With DFT (r2SCAN), we obtain for ordered VGe$_{0.5}$Si$_{1.5}$ (space group No. 5) a V/N of 13 Å^3/atom.